1. alpha-gadolinium molybdate: r²SCAN+U energy of the lowest non-altermagnetic order relative to the lowest altermagnetic order 0.0 meV per magnetic atom
2. dicobalt germanide (Pnma, no. 62): r2SCAN energy of the lowest non-altermagnetic order relative to the lowest altermagnetic order -60.7 meV per magnetic atom
3. cuspidine-type Ga2Gd4O9: r2SCAN energy of the lowest non-altermagnetic order relative to the lowest altermagnetic order -0.1 meV per magnetic atom
4. spinel ZnFe2O4 (Fd-3m): r2SCAN energy of the lowest non-altermagnetic order relative to the lowest altermagnetic order -11.1 meV per magnetic atom
5. Sr2GdRuO6 (P21/c): r2SCAN energy of the lowest non-altermagnetic order relative to the lowest altermagnetic order -0.4 meV per magnetic atom
6. farringtonite-type cobalt phosphate (P2_1/c, no. 14): r²SCAN+U+rVV10 energy of the lowest non-altermagnetic order relative to the lowest altermagnetic order -1.2 meV per magnetic atom
7. V4SiTe4S4 (F-43m, no. 216): r2SCAN energy of the lowest non-altermagnetic order relative to the lowest altermagnetic order -0.9 meV per magnetic atom
8. Fe4Si (I4/m, no. 87): r2SCAN energy of the lowest non-altermagnetic order relative to the lowest altermagnetic order -271.8 meV per magnetic atom
9. σ-nickel pyrophosphate (P2_1/c, no. 14): r²SCAN+U energy of the lowest non-altermagnetic order relative to the lowest altermagnetic order -3.1 meV per magnetic atom
10. TiGdNaO4 (Pbcm, no. 57): r²SCAN+U energy of the lowest non-altermagnetic order relative to the lowest altermagnetic order -0.2 meV per magnetic atom
11. ordered inverse spinel manganese orthotitanate: r²SCAN+U energy of the lowest non-altermagnetic order relative to the lowest altermagnetic order -7.0 meV per magnetic atom
12. K2Ni3F8 (P21/c): r²SCAN+U energy of the lowest non-altermagnetic order relative to the lowest altermagnetic order -1.4 meV per magnetic atom
13. Co9LaSi4 (I4/mcm, no. 140): r2SCAN energy of the lowest non-altermagnetic order relative to the lowest altermagnetic order -35.5 meV per magnetic atom
14. MnCeBa2O5 (Cmc2_1, no. 36): r²SCAN+U energy of the lowest non-altermagnetic order relative to the lowest altermagnetic order -24.2 meV per magnetic atom